Calculated properties

CaZn5Te6 (space group P-31m, #162) was studied in r2SCAN+SOC (remark: doubtful: the cell and its end members may not have kept one structure), where its energy of mixing from CaTe and ZnTe in the P63/mmc structure equals 42.62 meV/atom.
Within PET-OMat-S (machine-learned potential), CaZnTe2 (space group P-31m, #162) (remark: doubtful: the cell and its end members may not have kept one structure) is found to have an energy of mixing from CaTe and ZnTe in the P63/mmc structure of 79.37 meV/atom.